Computed values

At the HSE06 level, the (110) surface of SrAu2Ge2 in P4/nmm (4.4 Å film) (remark: doubtful: it includes the strain energy of another functional's geometry) shows an E_surf of 0.71 J m-2.
At the r²SCAN level, the (100) intermetallic Co2NiAl5 surface in I4mm (slab thickness = 7.9 Å) shows an E_surf of 1.58 J m-2.
At the LDA level, a (100) slab of calcium manganese nickel phosphide CaMnNiP2 in I-4m2 (slab thickness = 3.8 Å) shows an E_surf of 1.80 J m-2.
According to r2SCAN+rVV10, the (110) intermetallic Ca4Mg surface in I4/m (slab thickness = 13.6 Å) has an E_surf of 0.60 J m-2.
According to BEEF-vdW, the (0001) surface of CoAl3 in P63/mmc (7.5 Å film) has an E_surf of 1.67 J m-2.
At the WC level, the (010) surface of Cs2SnHg2Te4 in C2/m (9.4 Å film) (remark: doubtful: it includes the strain energy of another functional's geometry) shows an E_surf of 0.29 J m-2.
According to PBEsol, a (010) slab of cesium trifluorostannate (CsSnF3) in Pnma (slab thickness = 9.0 Å) has an E_surf of 0.14 J m-2.
According to MACE-MPA-0+D3(BJ) (machine-learned potential), a (010) slab of silver cadmium gallium telluride AgCdGaTe3 in Cm (slab thickness = 6.7 Å) has an E_surf of 0.38 J m-2.
According to HSE06, a (001) slab of dimagnesium silicate (Mg2SiO4) in Fddd (slab thickness = 5.4 Å) has an E_surf of 1.09 J m-2.
According to WC, the (11-20) InZr4C2S surface in P-6m2 (slab thickness = 6.7 Å) (remark: doubtful: it includes the strain energy of another functional's geometry) has an E_surf of 2.34 J m-2.
According to MACE-MPA-0 (machine-learned potential), the (100) intermetallic Zr4NiCu surface in I422 (slab thickness = 6.5 Å) has an E_surf of 1.69 J m-2.
At the r2SCAN+SOC level, the (11-20) intermetallic LaRhGa surface in P63/mmc (slab thickness = 8.7 Å) (remark: doubtful: it includes the strain energy of another functional's geometry) shows an E_surf of 1.18 J m-2.
According to PBEsol, the (110) surface of Hf4VN4 in I4/m (19.5 Å film) has an E_surf of 2.99 J m-2.
At the r²SCAN level, the (100) intermetallic CrCo3 surface in I4/mmm (slab thickness = 5.2 Å) shows an E_surf of 2.28 J m-2.
According to r²SCAN, the (110) surface of ScAu2Zn in Fm-3m (6.9 Å film) has an E_surf of 1.11 J m-2.
According to HISS, the (100) intermetallic CaAl4 surface in I4/mmm (slab thickness = 4.3 Å) (remark: doubtful: it includes the strain energy of another functional's geometry) has an E_surf of 0.93 J m-2.
At the PET-OMAD-S (machine-learned potential) level, the (100) intermetallic SrMgAu5 surface in I-4m2 (slab thickness = 10.7 Å) shows an E_surf of 1.02 J m-2.
At the SOGGA level, the (110) surface of Ti5Ru3 in P4/mmm (4.3 Å film) (remark: doubtful: it includes the strain energy of another functional's geometry) shows an E_surf of 2.52 J m-2.
According to r2SCAN+rVV10, the (100) intermetallic Co4Ni3 surface in Immm (slab thickness = 3.6 Å) (remark: doubtful: it includes the strain energy of another functional's geometry) has an E_surf of 2.86 J m-2.
At the HSE06 level, the (110) BeGeSb2 surface in I-42d (slab thickness = 8.2 Å) (remark: doubtful: it includes the strain energy of another functional's geometry) shows an E_surf of 0.76 J m-2.
At the r2SCAN+SOC level, the (110) intermetallic BaSrIn surface in F-43m (slab thickness = 8.6 Å) (remark: doubtful: it includes the strain energy of another functional's geometry) shows an E_surf of 0.45 J m-2.
According to r²SCAN, the (10-10) intermetallic Mg2Ga surface in P-62m (slab thickness = 6.7 Å) has an E_surf of 0.81 J m-2.
At the vdW-DF3-opt1 level, the (100) surface of HgZn4Te5 in Imm2 (8.7 Å film) (remark: doubtful: it includes the strain energy of another functional's geometry) shows an E_surf of 0.37 J m-2.
At the PBEsol level, the (10-10) Pd6Ge2Sb surface in P-62m (slab thickness = 18.5 Å) shows an E_surf of 1.48 J m-2.
According to HSE12s, the (100) ordered AlP0.4Sb0.6 surface in I-4m2 (slab thickness = 6.2 Å) (remark: doubtful: it includes the strain energy of another functional's geometry) has an E_surf of 0.76 J m-2.
At the HISS level, a (110) slab of calcium zinc silicide Ca3Zn2Si4 in C2/m (slab thickness = 7.7 Å) (remark: doubtful: it includes the strain energy of another functional's geometry) shows an E_surf of 0.98 J m-2.
At the EAM (force field) level, the (001) intermetallic Ag4Al7 surface in C2/m (slab thickness = 6.6 Å) shows an E_surf of 1.13 J m-2.
According to r²SCAN, the (001) intermetallic Ti5Mo surface in P-1 (slab thickness = 6.6 Å) has an E_surf of 2.00 J m-2.
According to HSE12s, the (10-10) intermetallic Zr3PtCu2Al3 surface in P-62m (slab thickness = 17.0 Å) (remark: doubtful: it includes the strain energy of another functional's geometry) has an E_surf of 2.17 J m-2.
At the PBEsol level, the (11-20) Ba2PI surface in R-3m (slab thickness = 11.7 Å) shows an E_surf of 0.56 J m-2.
According to r2SCAN+D3(BJ), the (010) double perovskite IrZnLa2O6 surface (slab thickness = 8.6 Å) has an E_surf of 1.62 J m-2.
According to PET-OMat-S (machine-learned potential), a (010) slab of cesium potassium bromide CsK2Br3 in Immm (slab thickness = 6.9 Å) has an E_surf of 0.07 J m-2.